Simulation summary

At the PBE0@PBE level, BiYCaBaO6 (No. 216) (lattice parameters set to BaCaYNbO6 values) shows a theoretical smallest direct gap of 5.005 eV.
At the PBE level, PtIrTi2Si4 (No. 6) (uniaxial [010] strain of -0.5%) shows a DOS within ~0.2 eV of EF of 0.455 states/eV per atom, a strain energy of 0.130 meV per atom and a σ (uniaxial, tension positive) of -0.625 GPa.
At the r2SCAN level, ZrHfCaSrO6 (No. 216) (at a pressure of 6 GPa) shows a volume per atom of 13.4 Å³/atom.
According to PBE+D3(BJ), SnSeTe (No. 160) has a mass density of 6.622 g/cc, an avg. NN distance rNN of 2.926 Å, an a of 4.012 Å, a cell length c of 17.55 Å and an average of the 6 shortest interatomic distances from the Sn site of 2.955 Å.
At the PBE+D3(BJ) level, InGa3Se2S2 (P3m1) (-2.25% biaxial strain in the (0001) plane, other dimensions held) shows a strain energy of 9.868 meV per atom and an average in-plane normal stress (+ tensile, − compressive) of -2.901 GPa.
According to revPBE, a two-dimensional crystal of ZrSSe (lattice parameters set to SnSSe values) has a conduction band minimum below the vacuum level of 5.03 eV.
At the HSE06@PBE level, thortveitite-type indium germanate (No. 12) (ε = +1% along [001], all other strain components zero) shows a theoretical Eg of 3.68 eV. When unstrained In2Ge2O7 (C2/m) is measured, the band gap is 4.43 eV.
At the PBEsol level, PdPt2Fe9 (No. 123) shows a DOS within ~0.4 eV of EF of 1.109 states/eV per atom, a spin polarization near the Fermi level of -53.49 % and a largest on-site spin moment of 2.743 μB.